Calculated properties

r2SCAN predicts that TiTaRu3Al3 (Pmm2) has a cell volume per atom of 14.8 Å³ per atom.